Computed values

1. Y6Mg5Sn (Cmmm): r2SCAN formation energy -0.25 eV/atom
2. CaIn2Sb2 (P63/mmc): r²SCAN+rVV10 formation energy -0.57 eV/atom
3. Mg2ZrSn (P4/nmm): r²SCAN+rVV10 formation energy -0.22 eV/atom
4. Zr3Co8Ga (R3m): r2SCAN formation energy -0.22 eV/atom
5. Li2ZrCl6 (P-31m): r2SCAN formation energy -2.08 eV/atom
6. Ni4SnAs3 (Imm2): r2SCAN formation energy -0.28 eV/atom
7. MgIrO4 (P21/c): r2SCAN formation energy -1.46 eV/atom
8. Sc6NpO12 (R-3): r2SCAN formation energy -3.69 eV/atom
9. CuBCl4 (P-42c): r²SCAN+rVV10 formation energy -0.96 eV/atom
10. Co2As2O5 (P-1): r²SCAN+U formation energy -1.35 eV/atom
11. Ba8V7O22 (R-3m): r2SCAN formation energy -3.04 eV/atom
12. Ta2Ni9Cu (C2/m): r2SCAN formation energy -0.12 eV/atom